Calculated properties

crystal & symmetry & theory & result \\
\hline
tetragonal Sc3TiIr4 & P4/mmm & DFT-r2SCAN & rigidity modulus 82.2 GPa; modulus of elasticity in tension 215 GPa; Poisson's ratio (μ) 0.31; ρ_calc 12.2 g/cm3; bulk modulus −V(∂P/∂V) 187 GPa; universal anisotropy index A^U 0.20 \\
cubic FrLa3F10 & Fm-3m & DFT-HSE06 & calculated direct gap E_g^dir 8.94 eV; calculated E_g^SOC 8.47 eV; calculated smallest direct gap including spin–orbit coupling (SOC) 8.49 eV \\